Calculated properties

Formula & Symmetry & Functional & Remark & Formation energy referenced to the Im$\bar{3}$m phases of K$_{4}$Ta$_{3}$BiO$_{12}$ and Cs$_{4}$Ta$_{3}$BiO$_{12}$ [meV per atom] \\
\hline
Cs$_{2}$K$_{2}$Ta$_{3}$BiO$_{12}$ & No. 69 & r²SCAN & doubtful: the cell and its end members may not have kept one structure & 8.424 \\
CsK3Ta3BiO12 & R-3m & MACE-MPA-0 (machine-learned potential) & doubtful: the cell and its end members may not have kept one structure & 7.182 \\